Simulation summary

reaction Al(hfac)(CH3)2* → Al(hfac)(CH3)* + CH3* on Al-terminated θ-CuAl2(001), hfac: hexafluoroacetylacetonate
functional: harmonic transition-state theory on optB88-vdW//rev-vdW-DF2
remark: the same calculation in rev-vdW-DF2 missed its lab check on barriers; the barrier may be too low, as DFT didn't follow the whole path
log10 of the forward rate constant in s⁻¹ (200 °C): 6.6
log10 of the forward rate constant in s⁻¹ (300 °C): 7.7
log10 of the forward rate constant in s⁻¹ (400 °C): 8.4
log10 of the backward rate constant in s⁻¹ (300 °C, per site at unit coverages): 3.6
log10 of the reaction probability per collision from the gas (300 °C): 0.0

clean Mo(110) surface, bis(ethylcyclopentadienyl)ruthenium adsorbed, 1.12 nm² cell
functional: optB88-vdW//r²SCAN+rVV10
remark: not checked against measurements; the adsorbed molecule has a nearly broken bond
molecular adsorption energy (negative if bound): -2.78 eV